Computed values

Crystal; Symmetry; System; Functional; Remark; Result
monoclinic HfO2; P21/c; Ti on Hf's site next to Zr on Hf's site, charge -1, spin 1/2, about C1 symmetry, nucleus: O with 1 Ti at 2.03 Å, 1 Zr at 2.03 Å and 1 Hf at 2.09 Å, 2.03 Å from the atom with the most spin; r2SCAN on HSE06 geometries; -; "¹⁷O quadrupole coupling constant -1.04 MHz; local spin population from Voronoi analysis 0.013 electrons"
dissociation of adsorbed CH₃CH₂OH into CH₃CHOH* and H* on Ru(0001) bearing 1.3 2,4-dimethylpentadienyl per nm²; -; 1.59 nm² cell, dmpd: 2,4-dimethylpentadienyl; RPBE//rev-vdW-DF2; -; transition-state energy relative to the separately adsorbed products 0.71 eV
Ti substituting for Al at the coincidence interface of Al-terminated θ-CuAl2(001) with Ti(0001); -; one solute atom per 1.08 nm², matched at 3:15 surface cells, rotated by 15°, Ti strained by 0.1% and -3.6%; DFT (PBEsol); "the same calculation in r2SCAN missed its lab check; an idealized interface, with no sites tried inside the Ti; the partner has distorted; the interface was relaxed in a higher electronic state; the conductor would break within itself first; the fracture surfaces are metastable"; Rice-Wang ΔW_sep per solute, solute retained on the cleaved CuAl₂ surface (< 0 embrittling) 0.28 eV
a-InGaZnO₄ (low density, 4.75 g/cc); -; "In atom (neighbours O at 2.06, 2.18 and 2.18 Å; nearest metal Ga at 2.97 Å; 3.76 Å from the defect) with the most spin in its sphere at an O vacancy holding one H (charge 0; as H on metal; the missing O was bonded to 1 In, 1 Ga and 1 Zn; nearest metals In at 2.1 Å, Zn at 2.1 Å, Ga at 3.0 Å, Ga at 3.5 Å and Zn at 3.7 Å)"; r2SCAN meta-GGA; "not checked against measurements; a learned potential made the glass; this method's Ga and In couplings were 30 to 70% too small in two measured radicals; the isotropic part lacks core polarization; this form is never the stable one in HSE06"; "isotropic ¹¹⁵In HFCC 7097 MHz; ¹¹⁵In hyperfine coupling tensor principal component (smallest in magnitude) 6992 MHz; intermediate-magnitude principal value of the ¹¹⁵In hyperfine tensor 6995 MHz; principal value of A(¹¹⁵In) with the largest magnitude 7303 MHz"
hexagonal SiC; P6₃mc; WZ, (0001)[11̄00] shear loading, other σ_ij = 0; RPBE; the same calculation in r2SCAN missed its lab check; ideal shear strength (first maximum of the true stress) 32.2 GPa
amorphous Ga-Zn mixed oxide with a molar Ga-to-Zn ratio of 5:1; -; "O atom (bonded to 2 Ga and 1 Zn; 2.86 Å from the defect) at an O vacancy holding one H (charge +1; as H on metal; the missing O was bonded to 3 Ga; nearest metals Ga at 1.9 Å, Ga at 2.0 Å, Ga at 2.1 Å, Ga at 3.0 Å and Ga at 3.5 Å)"; HSE06 on r2SCAN geometries; "such values missed their lab check; a learned potential made the glass"; C_Q (e²qQ/h) of ¹⁷O 6.04 MHz
cubic cobalt silicide CoSi; P2₁3; B20 structure, [110] uniaxial tensile loading, lateral stresses relaxed to zero; RPBE; not checked against measurements; engineering strain at the peak of the tensile stress–strain curve 13.5 %
antiparallel bilayer of MoGe2N4 in AbBcBbA BaAcAaB stacking; -; registry given bottom first, anions in caps; HSE06 on r2SCAN+rVV10 geometries; not checked against measurements; theoretical VBM–CBM gap 1.34 eV